Simulation summary

Q: What does HSE03 give for Ba3AlAs3 (Cmce)?
A: The calculated widest gap near the Fermi level is 1.050 eV and the calculated gap between filled and empty levels is 1.050 eV.

Q: What does GGA-PBEsol give for the V_Pt^0 defect in Fe9CoPt2 (P2/m) (supercell size: 24 atoms, reference: pure elements)?
A: The formation energy is 2.16 eV.

Task: estimate the GGA-PBEsol result for the Si_C^0 defect (site 1 of 3) in C3Si3N8 (Pm) (supercell size: 42 atoms, reference: pure elements) (remark: doubtful).
Answer: formation energy -4.15 eV

Task: estimate the GGA-PBEsol result for SnGe3Se4 (Pm-3m).
Answer: highest zone-centre vibration of the computed cell 145.0 cm⁻¹